First-principles data

| Crystal | Space group | Case | Method | Result |
|---|---|---|---|---|
| Zr6AlSb (zirconium aluminum antimonide) | C2/m, no. 12 | - | SevenNet-l3i5 (machine-learned potential) | atomic volume 22.0 Å^3/atom |
| AgAuO (silver gold oxide) | Cmme, no. 67 | +1.6% uniaxial deformation along [100] | GGA-PBEsol | electron effective mass 0.44 m_0 |